First-principles data

Calculations on F incorporated on the O sublattice (F(O)) (14-fold site) in GaBa3O5 in I4/mcm (on 1 of 20 sublattice sites) with GGA-PBEsol yield a substitution energy of -3.75 eV.